* RhSbSe in No. 198: r2SCAN meta-GGA mean atomic volume 20 Å3/atom
* LiZnP in No. 186: revTPSS (remark: doubtful: it includes the strain energy of another functional's geometry) formation energy -0.5 eV/atom
* Al$_4$GaP$_4$As in No. 44: PET-OMat-S (machine-learned potential) K$_0$ 78 GPa
* β-Sn in No. 141: r2SCAN meta-GGA basal-plane ρ$_e$-ph at 300 K 9.687 uOhm cm, phonon contribution to the c-axis resistivity at 300 K 17.59 uOhm cm, EPC constant λ 0.828, electronic mean free path at T = 300 K 8.360 nm [observed: resistivity 9.9 μΩ cm (tetragonal, single crystal, in the basal plane, 293 K), resistivity 13.1 μΩ cm (single crystal, along c, at standard temperature), electron–phonon coupling constant 0.6 (by McMillan's formula)]
* PbRhCl6 in R-3m: r2SCAN meta-GGA mean atomic volume 32 Å3/atom
* ordered AlAs$_{0.4}$Sb$_{0.6}$ in No. 119, under biaxial strain of +1% in the (001) plane: r²SCANh calculated smallest direct gap 1.565 eV
* LiGaS2 in I-42d: TASK directionally averaged hole effective mass (harmonic mean) 0.697 mₑ
* L12 Ni3Ge in Pm-3m: rVV10 mean carrier speed at the Fermi energy 1.378 10⁵ m/s
* ScSbSe$_3$ in No. 11, -1% [100] uniaxial strain: r2SCAN meta-GGA calculated energy band gap 0.8 eV
* W$_3$Te$_4$S$_2$ in No. 1: rVV10 mean atomic volume 24 Å3/atom
* Y$_2$IrNiB$_2$N$_2$ in No. 115: MACE-MPA-0 (machine-learned potential) (remark: without LO-TO splitting) ω$_{max}$(Γ) 911 cm-1
* As$_4$Se$_3$ in No. 166, at a pressure of 4.5 GPa: DFT-LDA mean atomic volume 20 Å3/atom
* Sc$_2$RuCo$_3$ in No. 166: PBEsol+SOC net spin moment 0.4 Bohr magnetons per atom
* SrCO3 in Ama2: GGA-PBEsol (remark: doubtful) directionally averaged hole effective mass (harmonic mean) 3.283 mₑ
* Pt$_3$Cd in No. 221: rSCAN mean atomic volume 16 Å3/atom
* Mg$_2$CdZn$_3$Te$_6$ in No. 156: DFT-LDA calculated smallest direct gap 0.927 eV